DFT results

r2SCAN+rVV10 gives Rb3TlPu3Se8 (#166) a Drude plasma frequency of 0.87 eV, a Fermi velocity vF (rms) of 1.26 ×10⁵ m/s, a bulk resistivity × electron mean free path of 170 ×10⁻¹⁶ Ω m², a smallest intraband plasma frequency of 0.17 eV, a ħω_p (max) of 1.06 eV and a resistivity × MFP along the best axis of 115 ×10⁻¹⁶ Ω m².
DFT (r2SCAN) gives Ca2Au2In3 (#12) a reflectance at 450 nm of 60 %, a reflectance at 550 nm of 63 %, a reflectance at 633 nm of 67 % and a reflectance at 650 nm of 68 %.
DFT (r2SCAN) predicts that Ca2Rh3As2 (#12) has a DOS at EF of 0.59 per eV per atom.
r2SCAN + SOC gives Bi2TaO5F (#29) a VB spin splitting of 1 meV, a CB spin splitting of 9 meV and a conduction band spin splitting parameter αc of 0.15 eV Å.
DFT (r2SCAN) predicts that RbK2AgF4 (#63) has a magnitude of the K quadrupole coupling constant of 2.43 MHz, a highest zero-field quadrupole resonance frequency of the K nuclei of 1.22 MHz, a silver electric field gradient (Vzz) of -3.88 ×10²¹ V/m² and an EFG asymmetry (Ag) of 0.53.
DFT (r2SCAN) predicts that YFe2B2 (#139) has a magnetic moment on the yttrium atom of -0.07 μ_B, a magnetic moment on the iron atom of 1.69 μ_B and a magnetic moment on the boron atom of -0.14 μ_B.
hybrid DFT (HSE06) predicts that Fr2MnCl4 (I4/mmm) has a computed band-gap energy of 5.2 eV.
r2SCAN+U gives Zn2NiWO6 (#14) an electron effective mass mn* (density of states) of 2.0 m0, an effective density of states in the conduction band at 300 K of 7.2e+19 cm^-3, an energy of the next same-spin conduction band above the lowest conduction band of 0.00 eV, a hole effective mass mp* of 3.7 m0, a mh* (DOS) of 5.9 m0 and a Nv at 300 K of 3.6e+20 cm^-3.
DFT (r2SCAN) predicts that Ca3Pd4Sn2P2 (P-3m1) has a Ca 3d partial density of states at the Fermi level per eV per Ca atom of 0.14, a Pd 4d partial density of states at the Fermi level per eV per Pd atom of 0.17, a Sn 5s partial density of states at the Fermi level per eV per Sn atom of 0.040, a Sn 5p partial density of states at the Fermi level per eV per Sn atom of 0.28 and a P 3p partial density of states at the Fermi level per eV per P atom of 0.27.
r2SCAN+rVV10 predicts that γ-GeTe has an elastic tensor component C11 of 82.7 GPa, an elastic tensor component C12 of -6.2 GPa, an elastic tensor component C13 of -20.0 GPa, an elastic tensor component C22 of 106 GPa, an elastic tensor component C23 of 39.6 GPa and an elastic tensor component C33 of 65.4 GPa.
DFT (r2SCAN) predicts that LaYNi2B2N2 (#99) has an unscreened free-electron (Drude) plasma energy of 4.46 eV, a lowest bare plasma energy over all polarisations of 4.41 eV, an energy of the lowest plasmon mode of 14.76 eV, a percentage of solar radiation absorbed by an opaque slab of 50 %, a fraction of daylight transmitted by a 10-nm-thick film of 47 % and an energy width ΔE of the hyperbolic window of 0.00 eV.
r2SCAN+rVV10 predicts that BaSrMgSbAs (Cmc21) has an average volume per atom of 33 Å³/atom.
r2SCAN+U predicts that Ca3Cr2Si4O14 (#15) has an effective mass of electrons along the crystallographic b axis of 5.5 m0 and a me* along c of 25 m0.
DFT (r2SCAN) gives Y5AuGa4 (#123) an average volume per atom of 23 Å³/atom.
DFT (r2SCAN) predicts that Sr2Au2Ge3 (#63) has a computed band-gap energy of 0.0 eV.
DFT (r2SCAN) gives HfGa2Al (#123) (remark: metallic, and in good metals electrons carry most of the heat) a K/μ of 2.57, a longitudinal sound velocity vL of 4.38 km/s, a sound velocity vT (shear mode) of 2.22 km/s, an average sound velocity of 2.48 km/s, a Debye temperature of 289 K and a minimum phonon thermal conductivity of 0.75 W/mK.
r2SCAN+U gives Ba2CoNbO6 (I4/mmm) an electron effective mass of 3.60 m0.
DFT (r2SCAN) gives Ag2Cr2SbS6 (#12) a calculated density of 4.21 g cm⁻³.
r2SCAN+rVV10 predicts that KNaPbS2 (#12) has an average volume per atom of 30 Å³/atom.
r2SCAN + SOC gives C6H4N8O3 (#15) a VB spin splitting of 0.00 meV, a spin-splitting parameter α of the valence band of 0.00 eV Å, a CB spin splitting of 0.00 meV and a conduction band spin splitting parameter αc of 0.00 eV Å.
DFT (r2SCAN) predicts that La4Co2Pd (I-42d) has a Drude plasma frequency of 1.48 eV, a Fermi velocity vF (rms) of 2.67 ×10⁵ m/s, a bulk resistivity × electron mean free path of 73.0 ×10⁻¹⁶ Ω m², a smallest intraband plasma frequency of 1.27 eV, a ħω_p (max) of 1.57 eV and a resistivity × MFP along the best axis of 71.5 ×10⁻¹⁶ Ω m².
r2SCAN+U gives Sc2VO5 (#33) a mean atoms-in-molecules (AIM) charge on Sc of 2.12 e, a mean atoms-in-molecules (AIM) charge on V of 2.21 e and a mean atoms-in-molecules (AIM) charge on O of -1.29 e.
DFT (r2SCAN) predicts that CaIr2Al5 (Immm) has a ρ × λ (worst axis) of 20.2 ×10⁻¹⁶ Ω m².
DFT (r2SCAN) predicts that SrCuSn4 (#11) has a nearest-neighbour Cu–Sn distance of 2.68 Å, a first-neighbor distance r(Sn–Sn) of 3.10 Å and a nearest-neighbour Sr–Sn distance of 3.43 Å.
DFT (r2SCAN) predicts that Ag7Au3Sb (#156) has a Sb 5p electron count per atom (filled states) of 3.7 and a centroid of the occupied Sb 5p PDOS (EF = 0) of -4.10 eV.
DFT (r2SCAN) gives Hf3Al5 (#47) a nearest-neighbour Hf–Al distance of 2.81 Å and a first-neighbor distance r(Al–Al) of 2.89 Å.
r2SCAN+rVV10 shifted to the HSE06 gap predicts that Rb2CeAcTe4 (P2/m) has a computed blueshift of the absorption onset from the bandgap of 0.98 eV, a photon energy hν at the 10 per micron onset of direct absorption of 3.90 eV, a coefficient of direct absorption for 589 nm light of 0.00 per μm and a limiting efficiency of a 0.5-micrometre-thick solar cell based on the direct absorption spectrum of 3.1 %.
DFT (r2SCAN) gives Y4AuTeS2 (#10) a modulus of elasticity in shear of 37.8 GPa, an elastic modulus (E) of 97.7 GPa, a negative ratio of transverse to axial strain of 0.29, a calculated density of 6.36 g cm⁻³, a K of 77.5 GPa and a universal anisotropic index of 1.8.
r2SCAN+rVV10 predicts that SiAsS (#2) has an avg. Bader vol. (Si) of 10.3 Å^3, an avg. Bader vol. (As) of 28.4 Å^3 and an avg. Bader vol. (S) of 31.0 Å^3.
DFT (r2SCAN) gives LaCu2ScO2Se2 (#99) an electron effective mass mn* (density of states) of 1.2 m0, an effective density of states in the conduction band at 300 K of 3.2e+19 cm^-3, an energy separation between the two lowest conduction bands of 0.93 eV, a hole effective mass mp* of 0.81 m0, a mh* (DOS) of 2.2 m0 and a Nv at 300 K of 8.4e+19 cm^-3.
DFT (r2SCAN) gives Ta4GeC2P (#187) a Drude plasma frequency of 4.36 eV, a Fermi velocity vF (rms) of 6.26 ×10⁵ m/s, a bulk resistivity × electron mean free path of 17.5 ×10⁻¹⁶ Ω m², a smallest intraband plasma frequency of 4.27 eV, a ħω_p (max) of 4.55 eV and a resistivity × MFP along the best axis of 15.9 ×10⁻¹⁶ Ω m².
DFT (r2SCAN) predicts that WNi5Zn4 (P4/mmm) has a modulus of elasticity in shear of 84.8 GPa, an elastic modulus (E) of 221 GPa, a negative ratio of transverse to axial strain of 0.30, a calculated density of 10.3 g cm⁻³, a K of 188 GPa and a universal anisotropic index of 1.2.